DFT results

* hcp Ru(10-10)/6.9 C atoms per nm²/hcp Ru(10-10) junction, bottom layer named first, in-plane close-packed directions parallel: GGA-PBEsol (remark: the same calculation in r2SCAN missed its lab check; an idealized interface) separation energy per unit area at the weakest plane 5.51 J/m2
* GaAs in F-43m, ordered substitutional alloy with C occupying 1/8 of the Ga sites, charge-neutral Ga7CAs8 cell with F-43m symmetry, under [111] uniaxial tensile stress, remaining stresses zero: HSE06 on r2SCAN geometries (remark: not checked against measurements; a rough estimate, from a coarse k-mesh; the structure may change to another form before the highest stress; the functionals may not fail in the same way; earlier instabilities weren't tested) ideal strength in tension, estimated at the strain where the r2SCAN stress peaks 10.1 GPa